silicon-I, gold-lithium pair (Au_Si–Liᵢ), charge -1, spin 1/2, about C1 symmetry, nucleus: Si with 4 Si at 2.33 to 2.36 Å, 5.92 Å from the atom with the most spin by HSE06 (remark: the isotropic part lacks core polarization) → weakest principal silicon-29 hyperfine coupling -17.5 MHz, ²⁹Si A-tensor principal component of second-largest magnitude -18.0 MHz, ²⁹Si A-tensor eigenvalue of greatest magnitude -28.3 MHz